Simulation summary

Zr2AsS2 (R-3m), (0001) surface
functional: r2SCAN
γ_surf: 0.04 J/m2

Ba2Rh5B4 (C2/m), (20-1) surface
functional: r2SCAN
γ_surf: 0.79 J/m2

orthorhombic LaSn intermetallic (No. 63), (010) face
functional: PBE
γ_surf: 0.60 J/m2

tetragonal ZrS (zirconium sulfide) (No. 129), (001) face
functional: PBE
γ_surf: 0.26 J/m2

Pt2Si3 (P63/mmc), (10-10) surface, another cut
functional: r2SCAN
γ_surf: 1.41 J/m2

BaAgGe (P63/mmc), (10-12) surface
functional: r2SCAN
γ_surf: 0.61 J/m2

LuSeF (Pmmn), (001) surface
functional: r2SCAN+rVV10
γ_surf: 0.10 J/m2

rhombohedral Ti₂Ni₂SnSb (titanium nickel tin antimonide) (No. 160), (01-15) face, no spin
functional: r2SCAN+rVV10
γ_surf: 1.76 J/m2

Rh(HF2)3 (R-3), (10-11) surface
functional: r2SCAN+rVV10
γ_surf: 0.41 J/m2

Hf7N8 (R-3m), (0001) surface
functional: r2SCAN
γ_surf: 0.31 J/m2

trigonal Ta₂N₂Se (No. 164), (0001) face
functional: r2SCAN+rVV10
γ_surf: 0.64 J/m2

LaRu2Si2 (I4/mmm), (001) surface, another cut
functional: r2SCAN+rVV10
γ_surf: 1.70 J/m2

rhombohedral CuSr₂O₂Br (No. 166), (0001) face
functional: r2SCAN+rVV10
remark: may be polar
γ_surf: 1.53 J/m2

Cs2NiCuAs2 (Pmc21), (010) surface
functional: r2SCAN
γ_surf: 0.23 J/m2

Ta2N (P-31m), (0001) surface
functional: r2SCAN
γ_surf: 2.82 J/m2

LaF3 (P63/mmc), (10-10) surface
functional: r2SCAN
γ_surf: 0.62 J/m2